TiTl3F6 [Immm] by r2SCAN+U (remark: the magnetic order is undecided) -> net magnetization 0.10 μ_B/atom
RbCs3Br4 [R-3m] by HSEsol -> net magnetization 0.00 μ_B/atom
Ca2Pd9B5 [P3m1] by r²SCAN -> net magnetization 0.00 μ_B/atom
InBa2KO4 [I-42m] by r2SCANh -> net magnetization 0.00 μ_B/atom
ThPd4Cu2O8 [I4/mmm] by r²SCAN (remark: the magnetic order is undecided) -> net magnetization 0.13 μ_B/atom
FeSr2O4 [Cmce] by r2SCAN+U (remark: the magnetic order is undecided) -> net magnetization 0.57 μ_B/atom
Mo3U2Si4 [P21/c] by r²SCAN -> net magnetization 0.47 μ_B/atom
SrLiAs [Pnma] by PBE -> net magnetization 0.00 μ_B/atom
Ba2HfOF6 [C2/c] by r²SCAN -> net magnetization 0.00 μ_B/atom
AgLaAs2 [P4/nmm] by PBEsol -> net magnetization 0.00 μ_B/atom
H6OSiF2 [P1] by r2SCAN+D4 -> net magnetization 0.00 μ_B/atom
LaAs [Cmcm] by PBE -> net magnetization 0.00 μ_B/atom